Computed values

Si(110) with adsorbed H covering the rest of the surface, band of the bend of SiH bonded to three Si (the lower in wavenumber of 2 such; one mode per cell) at the reacting site after the step Si2H5* → SiH* + SiH4(g) (at two bonded surface atoms (Si-Si2H5 and Si-H)), 1.3 nm² cell by r2SCAN+rVV10 (remark: the product may have lower forms) -> harmonic frequency ω 603 cm^-1, ω_harm (D in place of H) 455 cm^-1
α-cristobalite SiO2(101) surface with 4.9 single silanol groups per nm², band of the twist of NH2 bonded to Hf and N (mixed with the rock of NH2 bonded to Hf and N; bend of NH bonded to Hf and N; one mode per cell) at the reacting site after the step O-HfCl3* + N2H4 → O-HfCl2(NHNH2)* + HCl (earlier: HfCl4 binds at O-H and loses Cl as HCl), 1.6 nm² cell by r2SCAN+rVV10 (remark: such values missed their lab check in r2SCAN+rVV10; the product may have lower forms) -> harmonic frequency ω 1197 cm^-1, ω_harm (D in place of H) 888 cm^-1
(0001) surface of β-Si3N4 bearing 6.0 NH2 and 6.0 NH per square nanometer, band of the N-H stretch of hydrogen-bonded NH2 bonded to two Si (the lower in wavenumber of 2 such; one mode per cell) at the reacting site before the step N-MoF5* + NH3 → N-MoF4(NH2)* + HF (earlier: MoF6 binds at N-H and loses F as HF; one surface proton had also moved), 1.5 nm² cell by r2SCAN+rVV10 (remark: such values missed their lab check in r2SCAN+rVV10) -> harmonic frequency ω 2935 cm^-1, ω_harm (D in place of H) 2145 cm^-1